Computed values

Calculations on As substituting for Al near the interface of Al2O3 with the cation-terminated In0.5Ga0.5As(001) surface (1.5 Å into the amorphous Al2O3 from interface 1, the upper cation-terminated (001) face of In0.5Ga0.5As against Al2O3, at a site bonded to 4 O) with HSE06 (remark: one site in one model; one charge is only metastable; not converged with the cell's size; this method missed its lab check) yield an optical (vertical) defect level for charge -1 → 0, referenced to the valence band edge of In0.5Ga0.5As of 0.98 eV, a lattice relaxation energy following the vertical -1 → 0 transition of 0.56 eV and a ΔQ = (Σ m_i ΔR_i²)^½ between charge states 0 and -1 of 4.9 amu^½ Å.